PET-OMAD-S (machine-learned potential) run on SrPt2Si (P6222, No. 180) finished: C44 = 52.03 GPa, isotropic Poisson ratio (VRH) = 0.344, v_L (polycrystal) = 4.168 km/s, isotropic aggregate V_S = 2.035 km/s, Debye temperature Θ_D from the average sound velocity = 251.5 K
MACE-MPA-0 (machine-learned potential) run on MgCd4O5 (I4/m, No. 87) finished: C44 = 52.62 GPa, isotropic Poisson ratio (VRH) = 0.327, v_L (polycrystal) = 5.153 km/s, isotropic aggregate V_S = 2.614 km/s, Debye temperature Θ_D from the average sound velocity = 372.3 K
PET-OMAD-S (machine-learned potential) run on Sc5Ag4In (P4/mmm, No. 123) finished: C44 = 51.94 GPa, isotropic Poisson ratio (VRH) = 0.333, v_L (polycrystal) = 4.357 km/s, isotropic aggregate V_S = 2.182 km/s, Debye temperature Θ_D from the average sound velocity = 269.4 K
PET-OMat-S (machine-learned potential) run on ScRuPtSn (I-4m2, No. 119) finished: C44 = 81.12 GPa, isotropic Poisson ratio (VRH) = 0.300, v_L (polycrystal) = 4.800 km/s, isotropic aggregate V_S = 2.563 km/s, Debye temperature Θ_D from the average sound velocity = 330.7 K
PET-MAD-S 1.6 (machine-learned potential) run on W4Rh5Zn (P4/mmm) finished: C44 = 138.7 GPa, isotropic Poisson ratio (VRH) = 0.308, v_L (polycrystal) = 5.088 km/s, isotropic aggregate V_S = 2.680 km/s, Debye temperature Θ_D from the average sound velocity = 367.0 K
PET-OMAD-S (machine-learned potential) run on Ca2ScPd3 (P4/mmm, No. 123) finished: C44 = 30.46 GPa, isotropic Poisson ratio (VRH) = 0.331, v_L (polycrystal) = 4.095 km/s, isotropic aggregate V_S = 2.057 km/s, Debye temperature Θ_D from the average sound velocity = 254.2 K
DFT (r2SCAN) run on Nb3Se12I (P4/mnc, No. 128) finished: C44 = 0.54 GPa, isotropic Poisson ratio (VRH) = 0.349
PET-OMat-S (machine-learned potential) run on Mg2Cd2S3Se (P4/mmm, No. 123) finished: C44 = 36.84 GPa, isotropic Poisson ratio (VRH) = 0.263, v_L (polycrystal) = 5.077 km/s, isotropic aggregate V_S = 2.881 km/s, Debye temperature Θ_D from the average sound velocity = 349.9 K
SevenNet-l3i5 (machine-learned potential) run on Zr2NbSi2 (P4/mbm, No. 127) finished: C44 = 75.06 GPa, maximum zone-centre vibrational frequency of the computational cell = 421.3 1/cm, isotropic Poisson ratio (VRH) = 0.299, v_L (polycrystal) = 6.262 km/s, isotropic aggregate V_S = 3.352 km/s, Debye temperature Θ_D from the average sound velocity = 426.1 K
SevenNet-0 (machine-learned potential) run on Y2ScGe2 (P4/mbm, No. 127) finished: C44 = 26.36 GPa, isotropic Poisson ratio (VRH) = 0.351, v_L (polycrystal) = 4.471 km/s, isotropic aggregate V_S = 2.141 km/s, Debye temperature Θ_D from the average sound velocity = 251.0 K
MACE-MPA-0 (machine-learned potential) run on Ti6CBi2 (I4/mmm) (remark: doubtful: it relaxed to a cell whose proportions differ from the given one's by over 8%) finished: C44 = 75.66 GPa, isotropic Poisson ratio (VRH) = 0.357, v_L (polycrystal) = 4.641 km/s, isotropic aggregate V_S = 2.186 km/s, Debye temperature Θ_D from the average sound velocity = 285.6 K
DFT (r2SCAN) run on CrIr3 (Pm-3m, No. 221) finished: C44 = 263.3 GPa, maximum site-projected spin moment = 2.420 μB, isotropic Poisson ratio (VRH) = 0.218, v_L (polycrystal) = 5.650 km/s, isotropic aggregate V_S = 3.394 km/s, Debye temperature Θ_D from the average sound velocity = 466.1 K
PET-OMat-S (machine-learned potential) run on MnRu5Ga4 (P4/mmm) finished: C44 = 101.8 GPa, isotropic Poisson ratio (VRH) = 0.301, v_L (polycrystal) = 5.536 km/s, isotropic aggregate V_S = 2.952 km/s, Debye temperature Θ_D from the average sound velocity = 409.7 K
EAM (force field) run on Ti3Cu2 (I4/mmm, No. 139) finished: C44 = 73.92 GPa, isotropic Poisson ratio (VRH) = 0.354, v_L (polycrystal) = 5.122 km/s, isotropic aggregate V_S = 2.433 km/s, Debye temperature Θ_D from the average sound velocity = 327.2 K; vs experimental value: Cu0.4Ti0.6 (alloy, amorphous): Debye temperature 306 K (calorimetric, melt-spun ribbon, from low-temperature T^3 term, pulse calorimetry)
SevenNet-l3i5 (machine-learned potential) run on Ag8Ga (I4/mmm, No. 139) finished: C44 = 19.80 GPa, isotropic Poisson ratio (VRH) = 0.413, v_L (polycrystal) = 3.329 km/s, isotropic aggregate V_S = 1.281 km/s, Debye temperature Θ_D from the average sound velocity = 165.5 K
rVV10 run on In2S2Se (R-3m, No. 166) finished: C44 = 14.88 GPa, isotropic Poisson ratio (VRH) = 0.274
PET-OMAD-S (machine-learned potential) run on Y3ZnGa3Ge2 (P-62m) finished: C44 = 45.66 GPa, isotropic Poisson ratio (VRH) = 0.310, v_L (polycrystal) = 4.253 km/s, isotropic aggregate V_S = 2.232 km/s, Debye temperature Θ_D from the average sound velocity = 275.9 K
DFT-PBEsol run on ZrTiGe2Te2 (P4mm, No. 99) finished: C44 = 79.35 GPa, isotropic Poisson ratio (VRH) = 0.226, v_L (polycrystal) = 5.023 km/s, isotropic aggregate V_S = 2.987 km/s, Debye temperature Θ_D from the average sound velocity = 363.2 K
rigid-ion Morse (force field) run on BaAl2Ti2O8 (P-3) finished: C44 = 24.72 GPa, isotropic Poisson ratio (VRH) = 0.298, v_L (polycrystal) = 5.679 km/s, isotropic aggregate V_S = 3.046 km/s, Debye temperature Θ_D from the average sound velocity = 401.8 K
PET-OMat-S (machine-learned potential) run on LaRu2Si2N (I4/mmm, No. 139) finished: C44 = 53.02 GPa, isotropic Poisson ratio (VRH) = 0.350
PET-OMAD-S (machine-learned potential) run on SrCaRh2Ge2 (P4mm, No. 99) finished: C44 = 35.33 GPa, isotropic Poisson ratio (VRH) = 0.224
DFT-PBEsol run on K2Pb2Ge2O7 (P-3, No. 147) finished: C44 = 15.76 GPa, isotropic Poisson ratio (VRH) = 0.282, v_L (polycrystal) = 3.573 km/s, isotropic aggregate V_S = 1.970 km/s, Debye temperature Θ_D from the average sound velocity = 251.1 K
MACE-MPA-0 (machine-learned potential) run on MnCu3Al6 (P3m1) finished: C44 = 58.88 GPa, isotropic Poisson ratio (VRH) = 0.264, v_L (polycrystal) = 6.308 km/s, isotropic aggregate V_S = 3.574 km/s, Debye temperature Θ_D from the average sound velocity = 481.9 K
PET-OMAD-S (machine-learned potential) run on YScIn2N4 (I-4m2) finished: C44 = 104.4 GPa, isotropic Poisson ratio (VRH) = 0.264, v_L (polycrystal) = 6.525 km/s, isotropic aggregate V_S = 3.696 km/s, Debye temperature Θ_D from the average sound velocity = 524.1 K
MACE-MPA-0 (machine-learned potential) run on HfZr4Zn (P4/mmm) finished: C44 = 57.19 GPa, isotropic Poisson ratio (VRH) = 0.362, v_L (polycrystal) = 4.121 km/s, isotropic aggregate V_S = 1.919 km/s, Debye temperature Θ_D from the average sound velocity = 231.0 K
MACE-MPA-0 (machine-learned potential) run on HfTaMn2 (P4/mmm, No. 123) finished: C44 = 88.65 GPa, isotropic Poisson ratio (VRH) = 0.284, v_L (polycrystal) = 5.133 km/s, isotropic aggregate V_S = 2.818 km/s, Debye temperature Θ_D from the average sound velocity = 379.3 K
PET-OMat-S (machine-learned potential) run on Pt3Au2 (R-3m, No. 166) finished: C44 = 22.57 GPa, isotropic Poisson ratio (VRH) = 0.409, v_L (polycrystal) = 3.507 km/s, isotropic aggregate V_S = 1.377 km/s, Debye temperature Θ_D from the average sound velocity = 182.8 K
PET-OMat-S (machine-learned potential) run on Hf2N2Se (P63/mmc) finished: C44 = 80.47 GPa, isotropic Poisson ratio (VRH) = 0.299, v_L (polycrystal) = 5.076 km/s, isotropic aggregate V_S = 2.719 km/s, Debye temperature Θ_D from the average sound velocity = 366.1 K
PET-OMat-S (machine-learned potential) run on MgLaSn (Fmmm, No. 69) finished: C44 = 26.27 GPa, isotropic Poisson ratio (VRH) = 0.231, v_L (polycrystal) = 4.160 km/s, isotropic aggregate V_S = 2.462 km/s, Debye temperature Θ_D from the average sound velocity = 264.1 K
PET-OMat-S (machine-learned potential) run on Au3Ag3Al2 (P-62m) finished: C44 = 35.26 GPa, isotropic Poisson ratio (VRH) = 0.371, v_L (polycrystal) = 3.587 km/s, isotropic aggregate V_S = 1.625 km/s, Debye temperature Θ_D from the average sound velocity = 210.8 K
MACE-MPA-0 (machine-learned potential) run on VW2CN2 (P-6m2) finished: C44 = 104.2 GPa, isotropic Poisson ratio (VRH) = 0.323, v_L (polycrystal) = 6.257 km/s, isotropic aggregate V_S = 3.197 km/s, Debye temperature Θ_D from the average sound velocity = 502.0 K
PET-OMat-S (machine-learned potential) run on In4GaNAs4 (I-4, No. 82) finished: C44 = 39.81 GPa, isotropic Poisson ratio (VRH) = 0.278, theoretical Vickers hardness (H_v, empirical model) = 4.623 GPa, v_L (polycrystal) = 4.230 km/s, isotropic aggregate V_S = 2.345 km/s, Debye temperature Θ_D from the average sound velocity = 265.5 K